First-principles data

We ran r²SCAN on Heusler Ru2MnSi and found that its reflectivity for light of wavelength 450 nm is 51 %, its reflectivity for light of wavelength 550 nm is 51 %, its reflectivity for light of wavelength 633 nm is 53 % and its reflectivity for light of wavelength 650 nm is 53 %. We ran r²SCAN on Mg1 Pd3 Sn3 (space group R-3) and found that its reflectivity for light of wavelength 450 nm is 60 %, its reflectivity for light of wavelength 550 nm is 54 %, its reflectivity for light of wavelength 633 nm is 52 % and its reflectivity for light of wavelength 650 nm is 52 %.